Simulation summary

tetragonal ZnAg₄Pd₅ (space group P4/mmm, #123), neutral Ag-site vacancy (V_Ag) (site 2 of 2), 40 atoms per supercell by DFT (PBEsol) -> density of electronic states g(E) within roughly 0.4 eV on either side of the Fermi level 0.539 states/eV per atom
2H-NbSe₂, Cr dopant on a Nb site (Cr_Nb), on 1 of 8 sublattice sites by r2SCAN+rVV10 -> max. atomic spin moment ms 2.711 μ_B